Relaxed structures from a DFT study of Ti on In's site at the P core of the 90° Shockley partial in InP (F-43m)

They can include metastable forms and reference structures, such as a clean host or a free molecule. Learned potentials proposed many of the starting structures, and made any amorphous part.

The defect in the dipole's cell (In287P288Ti, net moment 1 μB), relaxed in r2SCAN:
576
Lattice="20.4103 -20.5032 0.021 22.9027 20.5032 -0.0398 0 0 16.707" pbc="T T T"
P 11.418 -10.668 0.021
P 21.141 -7.261 0.002
P 28.306 -7.265 -0.001
In 8.952 -6.365 0.015
In 23.55 -6.396 0.002
In 30.71 -6.442 0
P 30.782 -3.874 0.005
P 37.688 -3.931 -0.004
P 8.851 -3.81 0.014
P 23.695 -3.835 -0.004
In 3.963 -2.977 0.005
In 18.93 -2.985 -0.003
In 26.101 -2.959 -0.008
P 19.365 -0.451 -0.009
In 1.106 0.428 0.001
In 8.184 0.408 0.034
P 36.876 2.934 -0.01
P 22.072 2.991 -0.011
In 17.377 3.901 -0.005
In 24.488 3.867 -0.014
P 17.442 6.444 0.004
P 24.6 6.422 -0.007
P 31.885 6.355 0.036
In 19.832 7.283 -0.005
In 27.021 7.266 -0.001
In 34.307 7.251 -0.008
P 12.646 9.796 -0.021
P 19.842 9.834 0.004
P 27.055 9.827 -0.007
In 15.042 10.621 0.032
In 22.237 10.695 -0.01
In 29.474 10.686 0.007
P 29.441 13.248 -0.015
P 22.182 13.252 -0.015
In 17.387 14.024 -0.007
In 24.587 14.106 -0.022
In 19.634 17.492 -0.033
P 3.531 -0.439 0.064
In 31.867 3.774 0.108
P 15.002 13.169 0.087
In 14.545 0.595 0.195
In 33.182 -3.093 0.288
P 33.929 -0.622 0.899
In 12.054 0.597 1.461
P 36.002 -0.631 1.74
P 12.754 -3.717 1.928
In 12.675 -6.295 2.029
P 30.052 -0.505 2.002
In 25.387 0.447 1.991
In 40.845 0.448 2.037
P 11.424 3.041 2.011
In 6.754 3.896 2.03
In 13.785 3.945 2.045
In 9.064 7.28 2.029
In 23.222 17.511 2.048
P 22.838 20.057 2.045
P 17.622 -17.507 2.087
In 20.034 -16.648 2.093
P 19.912 -14.094 2.092
P 27.081 -14.06 2.066
In 15.031 -13.265 2.097
In 22.32 -13.241 2.09
P 15.038 -10.686 2.092
P 22.286 -10.683 2.088
P 29.448 -10.681 2.076
In 31.858 -9.903 2.085
In 10.217 -9.761 2.115
In 17.466 -9.823 2.094
In 24.686 -9.821 2.089
P 31.842 -7.363 2.083
P 17.52 -7.256 2.099
P 24.724 -7.266 2.087
P 10.233 -7.175 2.102
In 19.947 -6.403 2.092
In 27.125 -6.424 2.084
P 27.228 -3.865 2.076
P 5.221 -3.815 2.105
P 20.1 -3.843 2.096
In 36.512 -3.144 2.102
In 22.524 -2.966 2.08
In 29.624 -3.047 2.09
In 7.646 -2.913 2.14
In 15.281 -2.926 2.058
P 15.906 -0.439 2.117
P 22.948 -0.426 2.058
In 4.782 0.431 2.13
In 18.279 0.426 2.107
P 4.39 2.977 2.07
P 18.507 2.984 2.083
P 25.71 2.994 2.061
In 35.544 3.721 2.078
In 28.165 3.821 2.069
In 20.899 3.856 2.083
P 35.509 6.318 2.067
P 21.005 6.413 2.086
P 28.246 6.389 2.079
P 13.838 6.48 2.079
In 30.679 7.238 2.129
In 16.244 7.262 2.093
In 23.405 7.282 2.084
P 16.244 9.808 2.117
P 23.437 9.841 2.082
P 30.708 9.82 2.094
In 18.634 10.662 2.093
In 25.848 10.699 2.081
P 18.581 13.215 2.094
P 25.811 13.26 2.071
In 20.967 14.086 2.075
In 28.228 14.129 2.076
P 20.834 16.642 2.056
In 34.223 -6.544 2.222
P 33.034 2.882 2.248
P 7.236 -0.375 2.252
P 34.165 -4.005 2.409
In 32.352 0.413 2.648
P 12.319 -0.416 3.853
In 28.832 0.424 4.035
In 37.083 0.426 3.99
In 11.645 -2.881 4.087
P 26.447 -0.439 4.128
P 39.562 -0.438 4.055
In 1.132 0.433 4.15
P 14.921 2.977 4.119
P 36.848 2.97 4.147
P 7.874 3.106 4.141
In 39.288 3.839 4.129
In 10.265 3.939 4.111
P 10.255 6.482 4.119
P 24.435 16.649 4.141
In 19.636 17.525 4.133
P 21.226 -17.519 4.18
In 23.627 -16.66 4.182
P 16.276 -14.104 4.179
P 23.506 -14.106 4.179
In 25.901 -13.251 4.172
In 18.698 -13.246 4.178
P 11.423 -10.678 4.194
P 18.678 -10.686 4.177
P 25.854 -10.699 4.175
In 28.251 -9.874 4.17
In 13.837 -9.765 4.172
In 21.092 -9.831 4.176
P 21.143 -7.272 4.175
P 28.25 -7.332 4.176
P 13.864 -7.181 4.151
In 30.661 -6.596 4.187
In 16.315 -6.363 4.183
In 23.548 -6.402 4.172
In 9.031 -6.235 4.193
P 30.642 -4.073 4.165
P 37.701 -3.905 4.204
P 16.433 -3.8 4.189
P 23.688 -3.846 4.166
P 9.066 -3.629 4.198
In 3.937 -2.989 4.184
In 18.9 -2.964 4.178
In 26.093 -2.986 4.161
P 3.536 -0.447 4.173
P 19.364 -0.433 4.234
In 14.715 0.404 4.193
In 21.793 0.438 4.176
P 29.359 2.944 4.181
P 22.089 2.989 4.164
In 17.31 3.832 4.163
In 24.505 3.859 4.153
P 17.407 6.391 4.181
P 24.618 6.421 4.164
P 31.881 6.351 4.242
In 34.311 7.238 4.162
In 12.652 7.29 4.169
In 19.801 7.251 4.173
In 27.037 7.28 4.164
P 12.638 9.83 4.176
P 19.827 9.807 4.178
P 27.082 9.85 4.163
In 15.048 10.612 4.213
In 22.222 10.678 4.171
In 29.504 10.733 4.173
P 22.171 13.236 4.164
P 29.51 13.315 4.158
In 17.389 14.042 4.189
In 24.574 14.094 4.157
In 31.851 3.772 4.33
P 15.022 13.152 4.267
In 8.359 0.588 4.381
In 32.928 -3.128 4.488
P 32.253 -0.638 5.126
In 10.845 0.59 5.652
P 30.175 -0.637 5.947
P 36.121 -0.503 6.135
In 40.817 0.433 6.146
In 29.585 -3.132 6.24
In 25.36 0.462 6.244
P 11.43 3.04 6.175
In 20.89 3.841 6.248
In 13.819 3.861 6.223
In 28.131 3.854 6.243
P 13.832 6.419 6.242
In 9.066 7.276 6.221
P 25.802 13.243 6.242
In 20.967 14.094 6.249
In 28.217 14.106 6.239
P 20.83 16.653 6.226
In 23.219 17.523 6.227
P 22.847 20.073 6.193
P 17.599 -17.518 6.261
In 20.018 -16.661 6.266
P 19.902 -14.103 6.27
P 27.081 -14.065 6.274
In 22.312 -13.251 6.268
In 15.074 -13.221 6.268
P 15.055 -10.654 6.256
P 22.278 -10.692 6.268
P 29.449 -10.68 6.262
In 31.852 -9.879 6.292
In 10.219 -9.765 6.28
In 17.482 -9.813 6.264
In 24.677 -9.829 6.26
P 17.534 -7.253 6.257
P 24.71 -7.275 6.264
P 31.841 -7.338 6.309
P 10.233 -7.178 6.278
In 27.113 -6.451 6.268
In 19.959 -6.403 6.263
In 12.673 -6.298 6.263
P 27.192 -3.897 6.261
P 5.201 -3.844 6.262
P 20.107 -3.847 6.255
P 12.742 -3.714 6.269
In 36.504 -3.051 6.277
In 22.529 -2.975 6.257
In 7.613 -2.919 6.264
In 15.249 -2.91 6.3
P 6.99 -0.432 6.315
P 22.956 -0.437 6.261
In 4.622 0.425 6.296
In 18.121 0.433 6.307
P 4.38 2.983 6.257
P 18.485 2.978 6.255
P 25.691 3.006 6.252
In 35.638 3.845 6.277
In 6.755 3.887 6.257
P 21 6.402 6.257
P 28.235 6.414 6.261
P 35.558 6.405 6.253
In 16.228 7.246 6.271
In 23.403 7.268 6.25
In 30.666 7.267 6.306
P 16.239 9.796 6.3
P 23.434 9.828 6.255
P 30.703 9.84 6.269
In 18.632 10.648 6.267
In 25.846 10.683 6.251
P 18.587 13.201 6.27
In 34.233 -6.533 6.373
P 15.66 -0.374 6.416
P 33.219 2.939 6.43
P 34.189 -3.988 6.486
In 33.843 0.463 6.82
P 10.573 -0.434 8.028
In 29.129 0.431 8.189
In 37.359 0.404 8.168
In 25.895 -13.2 8.347
In 28.278 -9.819 8.348
P 13.896 -7.229 8.327
In 16.337 -6.394 8.349
P 16.485 -3.84 8.345
P 23.696 -3.835 8.349
In 18.93 -2.984 8.35
In 26.102 -2.958 8.34
In 11.27 -2.902 8.259
P 19.365 -0.451 8.344
P 39.744 -0.454 8.279
P 26.643 -0.431 8.258
In 21.767 0.443 8.328
P 36.877 2.936 8.345
P 7.932 2.984 8.323
P 22.073 2.991 8.342
P 29.393 2.973 8.31
P 15.001 3.108 8.334
In 10.292 3.896 8.276
In 17.377 3.901 8.348
In 24.489 3.867 8.339
In 39.292 3.854 8.324
P 10.253 6.444 8.303
P 24.6 6.422 8.346
In 12.653 7.254 8.331
In 19.832 7.283 8.348
In 34.308 7.253 8.346
P 12.644 9.799 8.348
P 27.055 9.827 8.347
In 22.237 10.694 8.343
P 29.441 13.248 8.338
P 22.182 13.252 8.338
In 24.587 14.106 8.331
P 24.453 16.662 8.314
In 19.634 17.492 8.323
P 21.217 -17.52 8.356
In 23.615 -16.657 8.361
P 16.281 -14.09 8.361
P 23.511 -14.097 8.357
In 18.703 -13.236 8.361
P 11.419 -10.667 8.375
P 18.679 -10.675 8.358
P 25.874 -10.651 8.35
In 13.845 -9.798 8.352
In 21.095 -9.821 8.357
P 21.144 -7.26 8.358
P 28.305 -7.264 8.358
In 8.952 -6.365 8.369
In 23.555 -6.396 8.356
In 30.706 -6.436 8.397
P 30.78 -3.869 8.367
P 37.686 -3.93 8.357
P 8.851 -3.81 8.367
In 3.963 -2.977 8.359
P 3.531 -0.439 8.419
In 1.106 0.428 8.355
In 8.184 0.408 8.388
P 17.442 6.444 8.358
P 31.885 6.358 8.391
In 27.021 7.266 8.352
P 19.842 9.834 8.357
In 15.04 10.626 8.389
In 29.474 10.686 8.36
In 17.383 14.025 8.355
In 14.545 0.595 8.548
In 31.867 3.779 8.466
P 14.996 13.175 8.451
In 33.181 -3.09 8.641
P 33.932 -0.619 9.251
In 12.055 0.596 9.815
P 36.003 -0.629 10.095
P 12.754 -3.717 10.281
In 25.387 0.448 10.342
P 17.624 -17.506 10.442
In 20.036 -16.646 10.447
P 19.915 -14.092 10.446
P 27.083 -14.055 10.42
In 22.323 -13.237 10.445
P 15.038 -10.686 10.446
P 22.292 -10.68 10.443
P 29.451 -10.673 10.432
In 31.858 -9.877 10.45
In 17.466 -9.823 10.448
In 24.692 -9.815 10.443
P 24.732 -7.26 10.445
In 19.946 -6.403 10.446
In 27.132 -6.416 10.447
In 12.674 -6.295 10.383
P 27.224 -3.857 10.427
P 20.099 -3.842 10.45
In 22.523 -2.966 10.432
In 15.281 -2.926 10.411
P 30.05 -0.506 10.357
P 22.947 -0.425 10.41
In 40.846 0.449 10.392
P 4.391 2.98 10.423
P 11.425 3.04 10.366
P 18.508 2.983 10.435
P 25.709 2.994 10.414
In 35.543 3.72 10.432
In 28.163 3.824 10.424
In 6.755 3.9 10.385
In 13.786 3.942 10.399
In 20.899 3.855 10.435
P 35.508 6.317 10.421
P 21.006 6.412 10.438
P 28.245 6.391 10.434
P 13.841 6.476 10.435
In 9.065 7.287 10.384
In 16.245 7.263 10.447
In 23.405 7.282 10.437
P 23.437 9.841 10.435
P 30.708 9.821 10.448
In 18.635 10.661 10.447
In 25.848 10.699 10.434
P 18.584 13.214 10.449
P 25.812 13.26 10.424
In 20.969 14.086 10.429
In 28.229 14.129 10.429
P 20.836 16.642 10.411
In 23.224 17.512 10.402
P 22.839 20.059 10.4
In 15.031 -13.265 10.451
In 10.217 -9.761 10.469
P 17.52 -7.256 10.452
P 31.799 -7.33 10.527
P 10.233 -7.175 10.455
P 5.222 -3.815 10.459
In 36.507 -3.142 10.461
In 29.626 -3.049 10.46
In 7.646 -2.912 10.494
P 15.907 -0.44 10.469
In 4.782 0.433 10.484
In 18.279 0.426 10.46
In 30.678 7.24 10.484
P 16.246 9.808 10.47
In 34.203 -6.544 10.584
P 7.236 -0.374 10.605
P 33.033 2.876 10.603
P 34.158 -4.004 10.765
In 32.352 0.405 11.001
P 12.319 -0.417 12.207
In 37.084 0.426 12.342
In 11.645 -2.882 12.441
P 39.562 -0.438 12.409
In 28.828 0.425 12.386
P 21.232 -17.513 12.533
In 23.633 -16.651 12.536
P 16.277 -14.104 12.532
P 23.516 -14.095 12.532
In 18.698 -13.246 12.532
In 25.913 -13.234 12.526
P 11.422 -10.68 12.547
P 18.679 -10.686 12.53
P 25.876 -10.675 12.529
In 13.836 -9.766 12.525
In 21.093 -9.83 12.53
In 28.275 -9.838 12.525
P 21.143 -7.271 12.528
P 28.327 -7.273 12.536
P 13.862 -7.182 12.504
Ti 30.652 -6.589 12.544
In 16.313 -6.363 12.536
In 23.546 -6.4 12.527
In 9.031 -6.235 12.547
P 30.613 -4.175 12.511
P 16.432 -3.8 12.543
P 23.685 -3.844 12.52
In 3.938 -2.988 12.537
In 18.899 -2.964 12.531
In 26.089 -2.984 12.514
P 3.537 -0.446 12.527
P 26.443 -0.437 12.481
In 1.134 0.438 12.504
In 14.716 0.401 12.546
In 21.792 0.438 12.529
P 29.357 2.943 12.535
P 14.923 2.974 12.472
P 22.088 2.989 12.518
P 36.849 2.969 12.501
P 7.874 3.107 12.494
In 17.311 3.831 12.515
In 39.289 3.839 12.483
In 10.265 3.94 12.464
In 24.504 3.859 12.507
P 17.409 6.39 12.533
P 24.617 6.421 12.517
P 10.256 6.482 12.472
In 19.803 7.25 12.526
In 34.31 7.236 12.516
In 12.653 7.288 12.522
In 27.036 7.281 12.519
P 12.641 9.825 12.529
P 19.828 9.806 12.53
P 27.081 9.85 12.517
In 22.223 10.678 12.524
In 29.503 10.734 12.528
P 22.174 13.235 12.517
P 29.51 13.315 12.511
In 17.389 14.041 12.542
In 24.576 14.094 12.51
P 24.436 16.649 12.495
In 19.636 17.526 12.486
P 37.702 -3.906 12.557
P 9.066 -3.629 12.552
P 19.363 -0.433 12.588
P 31.88 6.349 12.595
In 15.048 10.614 12.565
P 15.022 13.153 12.621
In 8.359 0.588 12.734
In 31.848 3.77 12.683
In 32.896 -3.17 12.845
P 32.243 -0.671 13.472
In 10.845 0.589 14.005
P 30.166 -0.655 14.291
P 36.121 -0.507 14.486
In 40.817 0.433 14.5
P 11.431 3.039 14.528
P 22.848 20.075 14.545
P 17.6 -17.517 14.614
In 20.02 -16.66 14.619
P 19.904 -14.102 14.623
P 27.083 -14.062 14.628
In 15.071 -13.224 14.621
In 22.314 -13.249 14.621
P 15.053 -10.657 14.609
P 22.281 -10.69 14.62
P 29.454 -10.675 14.615
In 31.855 -9.856 14.637
In 10.219 -9.765 14.634
In 17.481 -9.814 14.617
In 24.68 -9.826 14.614
P 17.532 -7.254 14.61
P 24.71 -7.273 14.617
P 31.811 -7.308 14.573
P 10.232 -7.179 14.631
In 19.956 -6.403 14.615
In 27.112 -6.448 14.616
In 12.673 -6.298 14.617
P 27.184 -3.895 14.616
P 5.201 -3.844 14.616
P 20.106 -3.847 14.609
P 12.742 -3.714 14.622
In 29.585 -3.152 14.581
In 36.498 -3.055 14.626
In 22.528 -2.974 14.611
In 7.613 -2.92 14.617
P 22.954 -0.436 14.615
In 4.623 0.427 14.65
In 25.359 0.462 14.599
P 4.382 2.985 14.61
P 18.485 2.978 14.609
P 25.69 3.006 14.607
In 20.89 3.841 14.602
In 35.633 3.837 14.63
In 6.756 3.89 14.61
In 13.821 3.857 14.576
In 28.13 3.854 14.597
P 13.835 6.414 14.591
P 21 6.402 14.612
P 28.234 6.413 14.615
P 35.555 6.399 14.606
In 16.229 7.244 14.623
In 9.067 7.281 14.572
In 23.403 7.268 14.604
P 23.434 9.828 14.609
P 30.703 9.839 14.623
In 18.633 10.647 14.619
In 25.845 10.683 14.605
P 18.592 13.199 14.619
P 25.803 13.243 14.596
In 20.97 14.094 14.602
In 28.217 14.106 14.593
P 20.832 16.654 14.578
In 23.221 17.524 14.579
In 34.22 -6.543 14.725
In 15.249 -2.911 14.654
P 6.99 -0.432 14.668
In 18.121 0.432 14.661
In 30.665 7.266 14.659
P 16.242 9.794 14.65
P 34.184 -3.997 14.841
P 15.66 -0.374 14.77
P 33.214 2.923 14.779
In 33.836 0.444 15.166
P 10.573 -0.434 16.381
In 29.127 0.424 16.54
In 37.356 0.402 16.521
In 11.27 -2.902 16.613
P 39.742 -0.454 16.632
P 26.64 -0.432 16.614
In 10.292 3.895 16.627
P 21.217 -17.521 16.71
In 23.615 -16.657 16.714
P 16.28 -14.091 16.714
P 23.511 -14.098 16.71
In 18.702 -13.237 16.713
In 25.895 -13.201 16.7
P 18.677 -10.676 16.71
P 25.873 -10.651 16.704
In 13.844 -9.799 16.705
In 21.093 -9.822 16.708
In 28.278 -9.82 16.699
P 13.896 -7.229 16.681
In 16.336 -6.394 16.703
P 16.485 -3.841 16.699
In 21.767 0.443 16.683
P 7.932 2.984 16.675
P 29.392 2.967 16.661
P 15.001 3.108 16.688
In 39.291 3.853 16.676
P 10.253 6.443 16.653
In 12.653 7.252 16.675
P 24.453 16.662 16.667
